Task: estimate the r2SCAN result for tetragonal nickel tin arsenide Ni12Sn3As [#123].
Answer: imaginary part of the interband dielectric function at 0.5 eV 35, imaginary part of the interband dielectric function at 0.75 eV 62, imaginary part of the interband dielectric function at 1 eV 77, imaginary part of the interband dielectric function at 1.25 eV 63, imaginary part of the interband dielectric function at 1.5 eV 48 and imaginary part of the interband dielectric function at 2 eV 19

Task: estimate the r2SCAN result for tetragonal intermetallic Sc4ZrIn5 [#123].
Answer: imaginary part of the interband dielectric function at 0.5 eV 47, imaginary part of the interband dielectric function at 0.75 eV 29, imaginary part of the interband dielectric function at 1 eV 24, imaginary part of the interband dielectric function at 1.25 eV 16, imaginary part of the interband dielectric function at 1.5 eV 15 and imaginary part of the interband dielectric function at 2 eV 17

Task: estimate the r2SCAN result for tetragonal intermetallic VGaAl [#139].
Answer: imaginary part of the interband dielectric function at 0.5 eV 41, imaginary part of the interband dielectric function at 0.75 eV 34, imaginary part of the interband dielectric function at 1 eV 30, imaginary part of the interband dielectric function at 1.25 eV 24, imaginary part of the interband dielectric function at 1.5 eV 19 and imaginary part of the interband dielectric function at 2 eV 19

Task: estimate the r2SCAN result for tetragonal intermetallic CoNi2Cu [#123].
Answer: imaginary part of the interband dielectric function at 3 eV 13 and imaginary part of the interband dielectric function at 5 eV 4.4

Q: What does r2SCAN give for tetragonal barium palladium tin phosphide BaPd2SnP [#129]?
A: The imaginary part of the interband dielectric function at 3 eV is 6.3 and the imaginary part of the interband dielectric function at 5 eV is 7.3.

Q: What does r2SCAN give for monoclinic intermetallic La4Cu2Ag5 [#10]?
A: The imaginary part of the interband dielectric function at 0.5 eV is 85, the imaginary part of the interband dielectric function at 0.75 eV is 45, the imaginary part of the interband dielectric function at 1 eV is 36, the imaginary part of the interband dielectric function at 1.25 eV is 25, the imaginary part of the interband dielectric function at 1.5 eV is 17 and the imaginary part of the interband dielectric function at 2 eV is 11.

Q: What does r2SCAN give for tetragonal iron nickel palladium nitride Fe2NiPdN [#123]?
A: The imaginary part of the interband dielectric function at 3 eV is 12 and the imaginary part of the interband dielectric function at 5 eV is 9.9.

Q: What does r2SCAN give for tetragonal intermetallic CaMg2Ga [#129]?
A: The imaginary part of the interband dielectric function at 3 eV is 4.7 and the imaginary part of the interband dielectric function at 5 eV is 3.2.

Q: What does r2SCAN+rVV10 give for cubic La4 P1 S3 [#221]?
A: The imaginary part of the interband dielectric function at 3 eV is 3.4 and the imaginary part of the interband dielectric function at 5 eV is 4.8.

Task: estimate the r2SCAN result for orthorhombic Al3 Ca1 Ge2 Mg2 Pt1 [#38].
Answer: imaginary part of the interband dielectric function at 0.5 eV 15, imaginary part of the interband dielectric function at 0.75 eV 15, imaginary part of the interband dielectric function at 1 eV 12, imaginary part of the interband dielectric function at 1.25 eV 15, imaginary part of the interband dielectric function at 1.5 eV 19 and imaginary part of the interband dielectric function at 2 eV 26

Q: What does r2SCAN give for tetragonal intermetallic Zr2Pd9Au [#123]?
A: The imaginary part of the interband dielectric function at 3 eV is 16 and the imaginary part of the interband dielectric function at 5 eV is 7.4.

Q: What does r2SCAN give for orthorhombic rubidium palladium hydride RbPdH2 [#63]?
A: The imaginary part of the interband dielectric function at 3 eV is 1.7 and the imaginary part of the interband dielectric function at 5 eV is 1.8.

Task: estimate the r2SCAN result for full-Heusler Ni2TiSn.
Answer: imaginary part of the interband dielectric function at 3 eV 28 and imaginary part of the interband dielectric function at 5 eV 8.2

Task: estimate the r2SCAN result for hexagonal intermetallic Ag3In5 [#193].
Answer: imaginary part of the interband dielectric function at 0.5 eV 200, imaginary part of the interband dielectric function at 0.75 eV 105, imaginary part of the interband dielectric function at 1 eV 81, imaginary part of the interband dielectric function at 1.25 eV 47, imaginary part of the interband dielectric function at 1.5 eV 34 and imaginary part of the interband dielectric function at 2 eV 17

Q: What does r2SCAN give for tetragonal niobium arsenide Nb5As4 [#87]?
A: The imaginary part of the interband dielectric function at 3 eV is 15 and the imaginary part of the interband dielectric function at 5 eV is 11.

Q: What does r2SCAN give for Zr5Rh4Cu [P4/mmm]?
A: The imaginary part of the interband dielectric function at 0.5 eV is 75, the imaginary part of the interband dielectric function at 0.75 eV is 48, the imaginary part of the interband dielectric function at 1 eV is 43, the imaginary part of the interband dielectric function at 1.25 eV is 29, the imaginary part of the interband dielectric function at 1.5 eV is 17 and the imaginary part of the interband dielectric function at 2 eV is 11.